Formula & Symmetry & System & Functional & Result \\
\hline
Y2AgZn16 & R3m & - & DFT (r2SCAN) & shear modulus μ 55 GPa; Young's modulus 138 GPa \\
ordered Cd$_{0.5}$Zn$_{0.5}$Te & I-42d, #122 & - & r2SCAN+rVV10 & ρ 5.72 g cm⁻³; energy relative to competing phases 3 meV/atom; E$_{coh}$ 2.51 eV per atom \\
La$_{3}$ZnSi$_{3}$ & Cmcm, #63 & - & DFT (r2SCAN) & shear modulus μ 32 GPa; Young's modulus 82 GPa \\
Mn$_{3}$WO$_{6}$ & R-3, #148 & element: W & PBEsol+U+V & mean linear-response U 3.81 eV; metal–ligand Hubbard ⟨V⟩ (LR) 0.93 eV; d-state share of the valence band edge calculated with PBEsol+U+V 25 % \\
KV$_{2}$Te$_{3}$ & P2$_{1}$/m, #11 & - & r2SCAN+rVV10 & ρ 5.03 g cm⁻³; energy relative to competing phases 56 meV/atom; E$_{coh}$ 3.74 eV per atom \\
MnFe$_{3}$Si$_{8}$ & P4/mmm, #123 & - & DFT (r2SCAN) & atomic volume 12.4 Å^3/atom \\
Ag3NdTe3 & R-3, #148 & - & r2SCAN+rVV10 & E$_{f}$ -0.67 eV per atom \\
ErPt$_{2}$Si$_{2}$ & I4/mmm, #139 & (102) surface plane & DFT (r2SCAN) & surface energy per unit area 1.33 J m-2 \\
KCu$_{2}$TaSe$_{4}$ & Ama2, #40 & - & DFT (r2SCAN) & shear modulus μ 10 GPa; Young's modulus 26 GPa \\
GaRuO$_{4}$ & P2$_{1}$/c, #14 & - & DFT (r2SCAN) & weight fraction released as O$_{2}$ in the first step 3.4 % \\
ZnIn$_{2}$GeO$_{6}$ & R3, #146 & - & hybrid DFT (HSE06) & HSE06 bulk modulus 137 GPa; G$_{HSE06}$ 65 GPa; modulus of elasticity (HSE06) 168 GPa \\
Cu$_{4}$Ge & I4/m, #87 & (121) surface plane & DFT (r2SCAN) & H$_{2}$O adsorption energy (r2SCAN) -0.31 eV; NH$_{3}$ adsorption energy (r2SCAN) -0.61 eV; E$_{ads}$(H$_{2}$O) − E$_{ads}$(NH$_{3}$) (r2SCAN) 0.299 eV \\